When a polar o-phase (Pca21) ZrO$_2$ (101) film with 8 layers of metal ions and vacuum on both sides (polar c axis, bare surfaces) is calculated with r2SCAN+rVV10 (remark: not checked against measurements; includes the effect of the field from its faces' net charge; it may have no barrier to the lower form; only metastable), the excess energy per surface area (mean of both faces, relative to the crystal) is 2.143 J/m², the energy relative to the bulk monoclinic (P21/c) phase is 654.8 meV per cation and the energy above the lowest structure found for this film is 69 meV per cation. When a polar o-phase (Pca21) HfO$_2$ (111) film with 5 layers of metal ions and vacuum on both sides (polar c axis, 4 NH substituting for O per face in a 45 Å² surface cell) is calculated with r2SCAN on r2SCAN+rVV10 geometries (remark: not checked against measurements; includes the effect of the field from its faces' net charge), the excess energy per surface area (mean of both faces, relative to the crystal and free NH3 and H2O at 0 K) is 3.141 J/m², the energy relative to the bulk monoclinic (P21/c) phase and free NH3 and H2O at 0 K is 942.3 meV per cation and the energy change from the bare film (per O replaced by NH, taking up NH3 and giving off H2O, negative if favorable) is 1.149 eV.